{"formula": "clean (110)-oriented NiAl surface", "case": "surface Al atom (bonded to 6 Ni and 2 Al, and to F of the adsorbate; 0.2 Å above the adsorbate-free surface's top heavy atom; one of 2 alike) beside intact adsorbed TiF4, coverage 1.08 per nm²", "xc": "r2SCAN+rVV10", "shortest Al–Ni bond [Å]": 2.49, "distance from Al to its farthest bonded Ni neighbor [Å]": 2.68, "smallest bond length d(Al–Al) [Å]": 2.84, "Al-Al bond length (max) [Å]": 2.94, "Al–F(ads) bond length [Å]": 1.84}